{"compound": "CuAl₅Se₆S₂", "space_group": "R3m, no. 160", "method": "PET-MAD-S 1.6 (machine-learned potential)", "Voigt–Reuss–Hill shear modulus [GPa]": 39.03, "VRH Young's modulus [GPa]": 100.9, "single-crystal elastic constant C11 [GPa]": 141.2, "single-crystal elastic constant C12 [GPa]": 52.66, "single-crystal elastic constant C13 [GPa]": 45.05, "single-crystal elastic constant C33 [GPa]": 163.3}